Simulation summary

According to MACE-MPA-0 (machine-learned potential), HfZrTi2N4 in Pmmm, orthorhombic (-0.8% biaxial strain in the (010) plane) (remark: without LO-TO splitting) has a highest Γ-point phonon frequency of 606 cm-1.